NiMn0.75Rh0.25F6 in R-3, rhombohedral, disordered solid solution; r²SCAN+U; average magnitude of the local Ni spin moment (atomic spheres): 1.74 μ_B; average magnitude of the local Mn spin moment (atomic spheres): 2.56 μ_B; average magnitude of the local Rh spin moment (atomic spheres): 0.59 μ_B
Al3.5Ni0.5C3 in R-3m, rhombohedral, disordered solid solution; r2SCAN; average magnitude of the local Ni spin moment (atomic spheres): 0.72 μ_B
(Ba0.9Sr0.1)2CuO3 in Immm, orthorhombic, disordered solid solution; r2SCAN; average magnitude of the local Cu spin moment (atomic spheres): 0.42 μ_B
Zn0.375Cu0.625WO4 in P2/c, monoclinic, disordered solid solution; r2SCAN (remark: The cell didn't keep the structure that is given, since it was strained by 5%, so its values are those of a distorted form); average magnitude of the local Cu spin moment (atomic spheres): 0.69 μ_B
Nb0.25Cr0.75 in Im-3m, random alloy; r2SCAN; average magnitude of the local Cr spin moment (atomic spheres): 2.46 μ_B; average magnitude of the local Nb spin moment (atomic spheres): 0.50 μ_B
Mg0.938Cr0.062S in Fm-3m, random alloy; r2SCAN; average magnitude of the local Cr spin moment (atomic spheres): 3.46 μ_B
V0.5Cr0.5O2 in Cmmm, orthorhombic, disordered solid solution; r²SCAN+U (remark: The cell didn't keep the structure that is given, since the atoms of one kind of site moved 0.22 Å together, so its values are those of a distorted form); average magnitude of the local Cr spin moment (atomic spheres): 2.28 μ_B; average magnitude of the local V spin moment (atomic spheres): 0.28 μ_B
V2.25Fe0.75Se4 in C2/m, monoclinic, disordered solid solution; r2SCAN; average magnitude of the local Fe spin moment (atomic spheres): 3.43 μ_B; average magnitude of the local V spin moment (atomic spheres): 1.88 μ_B; average magnitude of the local Se spin moment (atomic spheres): 0.05 μ_B
Cu3V1.5As0.5O8 in P-1, triclinic, disordered solid solution; r2SCAN; average magnitude of the local Cu spin moment (atomic spheres): 0.66 μ_B; average magnitude of the local O spin moment (atomic spheres): 0.05 μ_B
CaRu0.5Rh0.5O3 in Pnma, orthorhombic, disordered solid solution; r2SCAN; average magnitude of the local Rh spin moment (atomic spheres): 0.27 μ_B; average magnitude of the local Ru spin moment (atomic spheres): 1.34 μ_B; average magnitude of the local O spin moment (atomic spheres): 0.14 μ_B
Hf0.625Cr0.375O2 in P21/c, monoclinic, disordered solid solution; r2SCAN; average magnitude of the local Cr spin moment (atomic spheres): 1.71 μ_B